Within HSE06, amorphous indium zinc oxide (1:3 In:Zn) with one O replaced by N (average over sites) (remark: a learned potential made the glass; not checked against measurements, and a related check on crystals missed; a single hole may be bound too weakly) is found to have a defect correlation energy U_eff of -0.18 eV. The reaction La* + 3 F* + 2 SiCl4(g) → La vacancy + LaFCl2(g) + 2 SiFCl3(g) at a top La atom (originally bonded to 9 F) on (0001) LaF3 surface (simulation cell with a 1.33 nm² cross-section parallel to the surface) was studied in ωB97M-V//r2SCAN+rVV10 (remark: r2SCAN+rVV10 missed its lab check on which materials etch), where its overall reaction energy per atom removed equals 5.50 eV. A C atom (in C13H17HfO; bonded to H, 2 C and Hf, and to Ru of the surface; one of 2 alike) of reacted Hf(MeCp)2Me(OMe) (split into C13H17HfO (on Ru) and CH3 (on Ru)) on bare Ru(0001) (coverage 0.63 per nm²) was studied in PBEsol ΔSCF on r2SCAN+rVV10 geometries (remark: not checked against measurements; other products may be lower), where its core-level C 1s binding-energy shift (relative to C bonded to H, 2 C and Hf in gaseous Hf(MeCp)2Me(OMe), 1.41, 1.42 and 2.54 Å from its heavy neighbours, after adding the adsorbate-free surface's work function) equals 0.02 eV. Within r2SCAN, a regular O atom near the interface of amorphous HfO2 on amorphous InGaZnO4 (3.3 Å into the amorphous HfO2 from interface 2, total charge +1, reaction: O-H → H on another O, sought towards the channel's middle) (remark: one path at one site in one model; the reactants have a lower arrangement; the products have a lower arrangement; not checked against measurements) is found to have a ΔE_rxn of -0.09 eV. Within rev-vdW-DF2//r2SCAN+rVV10, the reaction O-H* + HfCl4 → O-HfCl3* + HCl at a full inhibitor layer of ethanol (bound by EtOH + OH* → C2H5O* + H2O; 4.1 per nm²), less one molecule per cell, on amorphous TiO2 with 4.1 OH per nm² (1.46 nm² cell) (remark: not checked against measurements; from a constrained structure, not a true saddle; one patch of a glass that a learned potential made; the products lie above the transition state) is found to have a ΔETS (vs. separated reactants) of -0.93 eV and a ΔETS, inhibited minus uninhibited surface, each at its best site of 0.25 eV. Within r2SCAN+rVV10, the reaction Si3H8(g) + H* → Si2H5* + SiH4(g) (exchange with a surface group; the molecule's Si atom gives one of its own H atoms to the leaving group, and takes the surface's) at a surface Si atom at a step's edge on hydrogen-terminated Si(001)-2×1 surface with SB steps in the non-rebonded configuration (cell cross-section 4.73 nm² parallel to the surface) is found to have a zero-point vibrational energy (ZPVE) correction to the barrier height, measured from the adsorbed state of -0.03 eV, a zero-point energy correction to the transition-state energy relative to the separated reactants of 0.00 eV, a change in the pre-reaction adsorption energy on including ZPE of 0.02 eV and a zero-point vibrational energy (ZPVE) correction to the reaction energy between separated reactants and separated products of 0.00 eV. Na at an interstitial site (Na_i) in BN (boron nitride) (F-43m) (q = +1, n_def = 1 × 10²⁰ cm⁻³, no scattering by free carriers) was studied in HSE06 (partly with r2SCAN force constants) + T-matrix and Boltzmann transport (remark: the same calculation in r2SCAN missed its lab check on dopants that give free carriers; the defect's scattering is probably a little low), where its κL at 200 K equals 655 W/(m·K), its κL at 400 K equals 271 W/(m·K) and its κL at 600 K equals 222 W/(m·K). Within ωB97X-D3(BJ), the metathesis reaction YCl3 + Si2H6 → YHCl2 + SiH3SiH2Cl in the gas phase is found to have an interatomic distance R(Y-H) of the newly created bond in the first product of 1.97 Å, an Y–H Mayer bond order in the first product (new bond) of 0.95, a net atomic charge of Y in the first product by Hirshfeld partitioning of 0.86 e, a Si-Cl bond length in the second product (bond formed by the reaction) of 2.06 Å, a MBO(Si–Cl) for the new bond in the second product of 1.11 and a Hirshfeld charge of the reaction-site Si atom in the second product of 0.25 e. Within LAK with a full core hole on r2SCAN geometries, an O atom (neighbours Ga at 1.80 Å (which has 4 O), Ga at 1.89 Å (6 O), Ga at 2.14 Å (6 O)) in amorphous Ga2O3 (defect-free, quenched sample 4, 1 eV broadening, energy scale calibrated to ZnO's measured peak) (remark: not checked against measurements; a learned potential made the glass) is found to have an O K-edge σ_abs at peak 1 of 2 of 1.22 Mb and an absolute height of the 2nd of 2 peaks in the oxygen K-edge absorption spectrum of 0.87 Mb. A Br atom (bonded to Hf; accepting an H bond from O; one of 4 alike) of intact adsorbed HfBr4 on 4H-SiC(0001), with one OH on each top Si atom (coverage 1.02 per nm²) was studied in r2SCAN ΔSCF on r2SCAN+rVV10 geometries (remark: its lab check passed, but had no case like this; an idealized termination), where its EB(Br 3d5/2) (adsorbate-free surface E_vac = 0, calibrated to one experimental line) equals 72.72 eV. The reaction SiH4(g) → SiH3* + H* (dissociative adsorption) at two bonded surface atoms (bare Ge and bare Ge) on otherwise H-covered Si(110) (1.25 nm² cell) was studied in transition-state theory on rev-vdW-DF2//r2SCAN+rVV10 (remark: r2SCAN+rVV10 missed its lab check on barriers), where its log10 of the gas-surface reaction rate in s⁻¹ per free site at a reactant gas pressure of 1 Torr and 400 °C equals -1.6, its log10 of the gas-surface reaction rate in s⁻¹ per free site at a reactant gas pressure of 1 Torr and 600 °C equals -0.5, its log10 of the gas-surface reaction rate in s⁻¹ per free site at a reactant gas pressure of 1 Torr and 800 °C equals 0.2, its log10 of the gas-surface reaction rate in s⁻¹ per free site at a reactant gas pressure of 1 Torr and 1000 °C equals 0.7, its lg(k/s⁻¹), adsorbed state → TS, at 400 °C equals 5.8 and its lg(k/s⁻¹), adsorbed state → TS, at 600 °C equals 7.1. Within HSE06, a Ge atom occupying a Zn lattice site (Ge_Zn) in ZnTe (zinc telluride) (remark: a charge may not be stable; spin-orbit coupling matters here, and is left out) is found to have a (0/2−) defect level above the top of the valence band of 2.32 eV and a (0/2−) defect level below the bottom of the conduction band of 0.00 eV. gaseous BF2I (name: difluoroiodoborane) was studied in binary-encounter-Bethe (BEB) theory on Hartree-Fock orbitals with an ωB97M-V threshold (remark: not checked against measurements), where its maximum total electron ionization cross section σ_max equals 7.77 Å² and its electron energy at which the ionization cross section peaks equals 76 eV. Within r2SCAN+rVV10//rev-vdW-DF2, the reaction Ir(MeCp)* → Ir(cyclo[C(CH2)CHCHCHCH])* + H* on Ir(211) (remark: the same calculation in rev-vdW-DF2 missed its lab check) is found to have an activation energy (Ea) relative to the adsorbed reactant state of 0.53 eV. polar orthorhombic (Pca21) HfO2 with Ga on 18.8% of the cation sites and compensating vacancies on 4.69% of the O sites (no applied stress, one quasirandom Hf26Ga6O61 supercell, single-domain homogeneous reversal, Pbcm-mediated, O crossing from one side of the cation planes to the other) was studied in LDA (remark: not checked against measurements), where its transition-state energy for polarization switching, relative to the initial polar state equals 155.8 meV per formula unit, its reaction energy of polarization switching, E_final − E_initial, without dopant rearrangement equals 8.7 meV per formula unit and its spontaneous polarisation along c, taken as half the switched charge equals 82.7 μC/cm². Within PBEsol, P42/nmc ZrO2 containing 12.5 cation% Gd, 6.25 cation% Ge and compensating vacancies on 3.12% of O sites (zero stress, one Zr26Gd4Ge2O62 special quasirandom structure (SQS)) (remark: not checked against measurements; the tetragonal cell is distorted, and is tetragonal only on average) is found to have a mean electronic dielectric constant of 5.34.